First-principles data

GGA-PBEsol gives Ge$_{6}$SiC (#160) (uniaxially strained by +1% along [0001], zero transverse strain) (remark: without LO-TO splitting) a highest optical phonon frequency at Γ of 715 cm-1. HSE predicts that Ag$_{4}$SnSb (#123) ((110) biaxial strain, ε$_{∥}$ = +1.5%, ε$_{⊥}$ = 0) (remark: without LO-TO splitting) has a highest optical phonon frequency at Γ of 133 cm-1.